Simulation summary

We ran r2SCAN on Ca2SnTe3 [Immm, No. 71] and found that its hole mass (harmonic mean over directions) is 0.303 m_e.
We ran HSE06 on Ba2AuO2F [R-3m] (remark: doubtful) and found that its hole mass (harmonic mean over directions) is 4.152 m_e.
When Ag2HfI6 [R-3, No. 148] is calculated with r2SCAN, the hole mass (harmonic mean over directions) is 0.817 m_e.
We ran GAM on Rb4HgP2 [R-3m, No. 166] and found that its hole mass (harmonic mean over directions) is 2.170 m_e, its shear modulus (Hill average) is 6.99 GPa, its Young's modulus (Hill average) is 18.04 GPa, its elastic constant C11 is 24.73 GPa and its elastic constant C12 is 9.19 GPa.
When ZnWN2 [P63/mmc, No. 194] is calculated with PBEsol (remark: doubtful: the gap is so narrow that the bands may be inverted), the hole mass (harmonic mean over directions) is 0.656 m_e.
When CsRbScInO4 [P2/m, No. 10] is calculated with r2SCAN+D3(BJ), the hole mass (harmonic mean over directions) is 1.194 m_e.
We ran PBEsol on MgCdZnMoO6 [R3, No. 146] and found that its hole mass (harmonic mean over directions) is 2.083 m_e, its shear modulus (Hill average) is 62.89 GPa, its Young's modulus (Hill average) is 163.2 GPa, its elastic constant C11 is 250.9 GPa and its elastic constant C12 is 108.7 GPa.
When Mg4CdTe5 [R3m, No. 160] is calculated with TM, the hole mass (harmonic mean over directions) is 0.413 m_e.
We ran r2SCAN on Cd3Zn4S6Se [R3m, No. 160] and found that its hole mass (harmonic mean over directions) is 0.457 m_e.
We ran r2SCAN on ScGaAlN3 [P63mc, No. 186] and found that its hole mass (harmonic mean over directions) is 0.792 m_e.
When MgAu2SiTe4 [I-42m, No. 121] is calculated with mBJ, the hole mass (harmonic mean over directions) is 0.185 m_e.
When Cd2Si2PAs3 [C2] is calculated with HISS+SOC, the hole mass (harmonic mean over directions) is 0.224 m_e.